Simulation summary

| Formula | Space group | Case | Functional | Remark | Substitution energy [eV] |
|---|---|---|---|---|---|
| In₂PSb | No. 156 | Te_{Sb}, under +0.5% of biaxial strain in the (0001) plane, 1 in 9 | r2SCAN meta-GGA | doubtful: it includes the strain energy of another functional's geometry | 0.02 |